We ran PBEsol on r²SCAN geometries on Mn_Al in OsAl (space group Pm-3m) (remark: not checked against measurements) and found that its Mn impurity formation energy, referenced to bulk Mn and bulk Al is 0.64 eV. When one Ar atom in TiSi2O6 glass (energetically preferred site in one glass model, centered 3.08 Å from the nearest atom of the unperturbed network, closest approach Ar–O at 3.13 Å) is calculated with rev-vdW-DF2 on r²SCAN+rVV10 geometries (remark: not checked against measurements; a learned potential made the glass), the E_sol (vs. free gas, < 0 if bound) is -0.20 eV. We ran PBEsol on rescaled r²SCAN geometries on I at a vacancy trap on the N sublattice of tantalum nitride (space group P-62m) (I coordination: 5 Ta + 6 N, incl. E_f of the N vacancy, μ_I from I2(g), μ_N from elemental N) (remark: not checked against measurements; the small cell strains the trapped impurity, raising its energy) and found that its dissolution energy neglecting zero-point vibrations is 12.28 eV and its solution energy including r2SCAN zero-point energy is 12.32 eV. We ran DFT (r2SCAN) on Co interstitial in a-Al3O3N (charge state +3, EF at midgap, averaged over the lowest-energy site of each cell) (remark: not checked against measurements; a learned potential made the glass) and found that its E_sol vs. bulk Co is 3.81 eV and its solution energy with a gas-phase Co atom as reference is -0.81 eV. We ran DFT (r2SCAN) on Mg on Zr's site in Zr (space group P63/mmc) (remark: not checked against measurements) and found that its E_sol(Mg) vs. bulk Mg is 0.12 eV. We ran optB86b-vdW on r²SCAN geometries on Ta_Si in titanium monosilicide (space group Pnma) (chemical potentials bounded by the elemental phases or spontaneous vacancy formation, competing compounds not considered) (remark: not checked against measurements) and found that its solution energy of Ta under Ti-rich conditions, relative to bulk Ta is 1.82 eV and its solution energy of Ta under Si-rich conditions, relative to bulk Ta is 3.36 eV. We ran PBEsol on r²SCAN geometries on Pt_N in Ta4N5 (space group I4/m) (most stable of the symmetry-inequivalent sites) (remark: not checked against measurements) and found that its solution energy of Pt relative to bulk Pt and N2 is 3.90 eV. When Be on Si's site in ZrSi2 (space group Cmcm) (the lowest of the inequivalent sites) is calculated with RPBE on r²SCAN geometries (remark: not checked against measurements), the Be impurity formation energy, referenced to bulk Be and bulk Si is 0.00 eV. When an interstitial Ni atom in organosilicate glass (SiCOH) with a single methyl group per Si (charge state -1, EF at midgap, averaged over the lowest-energy site of each cell) is calculated with HSE06 on r²SCAN geometries (remark: not checked against measurements; the glass is a bond-switching model), the solution energy with a gas-phase Ni atom as reference is 0.91 eV. When W interstitial in a-LaAlO3 (charge state +6, EF at midgap, averaged over the lowest-energy site of each cell) is calculated with r²SCAN+rVV10 on r²SCAN geometries (remark: not checked against measurements; a learned potential made the glass), the E_sol vs. bulk W is 1.78 eV and the solution energy with a gas-phase W atom as reference is -6.57 eV. When Cl_i in dititanium nitride (space group P4_2/mnm) (ground-state site, Cl displaces host N from its site, 6-fold Ti coordination, ejected N off the lattice, Cl from gaseous Cl2) is calculated with DFT (r2SCAN) (remark: not checked against measurements; the lowest interstitial has a host atom off its site, which may take a high barrier to reach; in the undisturbed crystal it would dissolve less, bind to vacancies more strongly and perhaps move faster), the dissolution energy neglecting zero-point vibrations is 1.56 eV and the E_sol (with ZPE) is 1.62 eV. We ran r²SCAN+rVV10 on r²SCAN geometries on an extra Ir atom in amorphous ZrO2 (charge +3, Fermi level at mid-gap, mean over cells' lowest sites) (remark: not checked against measurements; a learned potential made the glass) and found that its E_sol vs. bulk Ir is 2.40 eV and its solution energy with a gas-phase Ir atom as reference is -5.18 eV. We ran DFT (r2SCAN) on Ge_N in ditantalum nitride (space group P-31m) (most stable of the symmetry-inequivalent sites) (remark: not checked against measurements) and found that its solution energy of Ge relative to bulk Ge and N2 is 6.13 eV. We ran DD-PBE0 on r²SCAN geometries on interstitial Bi in a-SiN:H with 20 at.% H (charge state -1, EF at midgap, averaged over the lowest-energy site of each cell) (remark: not checked against measurements; the glass is a bond-switching model; the guest binds to a flaw of the glass in some cells) and found that its solution energy with a gas-phase Bi atom as reference is 0.18 eV. We ran PBEsol on r²SCAN geometries on Fe interstitial in a-Al2O3 (charge state -1, EF at midgap, averaged over the lowest-energy site of each cell) (remark: not checked against measurements; a learned potential made the glass) and found that its E_sol vs. bulk Fe is 5.09 eV and its solution energy with a gas-phase Fe atom as reference is -0.57 eV. When Cd_N in vanadium nitride (space group P-6m2) is calculated with DFT (r2SCAN) (remark: not checked against measurements; a structure wasn't relaxed in its final electronic state), the solution energy of Cd relative to bulk Cd and N2 is 13.22 eV.